the reaction AlCl2* → AlCl* + Cl* on Rh(100)
functional: r²SCAN+rVV10//rev-vdW-DF2
remark: this method puts whole depositions too far uphill
reaction energy at infinite separation of the adsorbed species: -0.76 eV

Ni at a Σ = 13 (431)[-111] symmetric tilt GB in body-centred cubic Mo, area per solute atom of 1.01 nm²
functional: r2SCAN
remark: not checked against measurements
energy change on moving the solute from a substitutional site in bulk Mo to its most stable site on either fracture surface: -1.25 eV

gaseous CH2=CMeCOOMe, name: methyl methacrylate
functional: binary-encounter-Bethe (BEB) theory on G0W0 levels//ωB97X-D3(BJ)
remark: not checked against measurements
total ionisation cross section σ_ion for 12 eV electrons: 0.364 Å²
total ionisation cross section σ_ion for 15 eV electrons: 1.49 Å²
total ionisation cross section σ_ion for 20 eV electrons: 4.66 Å²
total ionisation cross section σ_ion for 30 eV electrons: 9.74 Å²
total ionisation cross section σ_ion for 50 eV electrons: 14.3 Å²
total ionisation cross section σ_ion for 70 eV electrons: 15.5 Å²

the aqueous oxidation of the Si-Si bond of Si(SiH3)(OH)2-SiH3 (a cluster model of silicon) by HO2⁻, 1 further explicit water, etchant at 1 mol/L, an alternative to the lowest path found, multistep oxidation
functional: DLPNO-CCSD(T)/CBS//B3LYP-D4 plus ωB97M-V/SMD solvation
remark: this method missed its lab check; with so few waters the barrier may be far off
Gibbs energy of activation at 25 °C taken as the largest increase from the reactants or any preceding minimum: 38.2 kJ mol⁻¹

interstitial hydrogen near the interface between amorphous SiO2 and monolayer MoS2, 7.7 Å inside a-SiO2 from interface 2, coordinated by 1 O (q = +1) or 1 Si (q = -1)
functional: HSE06+D3(BJ)
remark: one site in one model; shallow levels aren't counted
stable charge state with the Fermi level at the VBM of monolayer MoS2: 1 e
net charge of the most stable defect state when the Fermi level is aligned with the CBM of the MoS2 monolayer: -1 e

amorphous Ga-Zn oxide (Ga:Zn = 1:5), 11 non-hydroxyl O atoms (those within 4 Å of the defect) at interstitial H (charge +1; as a hydroxyl; nearest metals Zn at 2.5 Å, Ga at 2.5 Å, Zn at 2.5 Å, Zn at 2.6 Å and Zn at 2.7 Å)
functional: r2SCAN
remark: not checked against measurements; a learned potential made the glass; without the cell's charged background, about 0.2 eV higher per unit of positive charge
average initial-state O 1s core-level binding energy shift relative to the same atoms in the defect-free structure: 0.11 eV

the gas-phase ligand exchange MoCp(CO)2(NO) + Al(CH3)3 → Mo(CH3)(CO)2(NO) + Al(CH3)2Cp
functional: transition-state theory with Eckart tunneling on r²SCAN-D4//ωB97X-D3(BJ) (ωB97X-V for some structures)
remark: not checked against measurements
log10 of the high-pressure-limit rate constant (cm³ molecule⁻¹ s⁻¹) at 100 °C: -41.0
log10 of the high-pressure-limit rate constant (cm³ molecule⁻¹ s⁻¹) at 200 °C: -35.6
log10 of the high-pressure-limit rate constant (cm³ molecule⁻¹ s⁻¹) at 300 °C: -32.0
log10 of the high-pressure-limit rate constant (cm³ molecule⁻¹ s⁻¹) at 400 °C: -29.5

a free-standing (100) film of 6 cation layers cut from rutile (P42/mnm) SnO2, 2×1 cell, with 1 × (3 O replaced by 2 N) on each face per 30 Å² cell
functional: PBEsol on r²SCAN+rVV10 geometries
remark: not checked against measurements
surface energy σ (mean of both faces, relative to the crystal and free NH3 and H2O at 0 K): 3.15 J/m²
energy relative to the bulk rutile (P42/mnm) phase and free NH3 and H2O at 0 K: 995.7 meV per cation
substitution energy relative to the bare film per 3 O replaced with 2 N, with NH3 as reactant and H2O as product (negative if favourable): 3.570 eV
magnitude of the vacuum-level step across the film: 0.00 eV

β-Ga2O3 (C2/m), C on O's site next to Zn on Ga's site, charge +3, on the O site with 3 Ga at 1.84 to 1.94 Å and the Ga site with 4 O at 1.84 to 1.87 Å, atom: O with 1 C at 1.29 Å and 1 Ga at 2.12 Å, 1.3 Å from the defect
functional: r2SCAN
ground-state q_Bader(O): -1.28 e
defect-induced change in the Bader charge on oxygen: 0.03 e

H-terminated Si(111) (one H per surface Si atom), etch step (*Si)3Si(OCH3) + HF(g) → (*Si)2SiF(OCH3) + *SiH (HF breaking the Si-Si back bond), 1.15 nm² surface cell
functional: HSE06-D3(BJ)//r²SCAN+rVV10
remark: r2SCAN+rVV10 missed its lab check on barriers
activation energy Ea with respect to the adsorbed reactant state: 2.15 eV
transition-state energy relative to the separated reactants: 1.72 eV
reverse activation energy: 2.07 eV

Q³ α-cristobalite SiO2(101) surface (4.9 SiOH nm⁻²), band of the umbrella of CH3 bonded to C (3 modes per cell) at the reacting site after the step O-HfCl3* + tBuOH → O-HfCl2(OtBu)* + HCl (earlier: HfCl4 binds at O-H and loses Cl as HCl), cell area 1.6 nm²
functional: r²SCAN+rVV10
remark: such values missed their lab check in r2SCAN+rVV10; the product may have lower forms
ν̃_harm of the band's lowest-wavenumber component: 1380 1/cm
upper end of the band's harmonic frequency range: 1410 1/cm

β-Si3N4 (P63/m), interstitial Pt, neutral, averaged over directions
functional: PBEsol (partly with r²SCAN force constants) + T-matrix and Boltzmann transport
remark: the same calculation in r2SCAN missed its lab check; may not be converged in the phonon mesh; the change in the bonds probably reaches beyond the atoms calculated; this method makes the pure crystal's conductivity far too high; a defect's relative effect may be much too large
defect density threshold for 10% suppression of κph at room temperature: 5.7e+18 cm⁻³
defect density threshold for 50% suppression of κph at room temperature: 9.9e+19 cm⁻³

amorphous oxide with a metal composition of In:Ga:Zn = 3:2:1, Ga atom (bonded to 6 O; 3.04 Å from the defect) at interstitial H (charge +1; as a hydroxyl; nearest metals In at 2.4 Å, In at 2.6 Å, Ga at 3.0 Å, In at 3.1 Å and In at 3.3 Å)
functional: r2SCAN
remark: not checked against measurements; a learned potential made the glass; without the cell's charged background, about 0.2 eV higher per unit of positive charge; with the core hole its sign may differ
initial-state Ga 1s binding energy relative to the average for gallium in the defect-free film: -0.08 eV
initial-state contribution to the Ga 1s binding energy shift, referenced to the same atom with no defect present: 0.04 eV

CH3 on PF3-covered, Si-terminated NiSi2(111) (PF3 coverage 1.7 nm⁻²), surface cell area 1.15 nm²
functional: r²SCAN+rVV10//rev-vdW-DF2
remark: the same calculation in rev-vdW-DF2 missed its lab check on clean surfaces; an adsorbed state may be short-lived
adsorption energy E_ads (negative = bound): -2.71 eV
change in E_ads with respect to the pristine surface (positive = less strongly bound): -0.01 eV

monoclinic ZrO2 (P21/c, monoclinic), Tc_{Zr}, charge 0, spin 3/2, about C1 symmetry, nucleus: Zr with 7 O at 2.06 to 2.29 Å, 3.36 Å from the atom with the most spin
functional: HSE06
remark: not checked against measurements
e²qQ/h (⁹¹Zr): -27.3 MHz
electric field gradient asymmetry parameter: 0.12

Sc-doped anatase TiO2 with 1 Sc on the Ti sublattice and 1 Li at interstitial sites per 16 f.u., minimum-energy arrangement among those tried, cell and ions relaxed to zero stress, Pmm2, a ≤ b along the undistorted anatase axes
functional: PBEsol
remark: not checked against measurements; includes local shifts around the defects
avg. Ti polar shift ∥ a: 0.000 Å
mean polar off-centring of titanium along the b axis: 0.000 Å
average polar displacement of Ti along c: 0.001 Å
point-charge polarization with formal ionic charges: 0.9 μC/cm²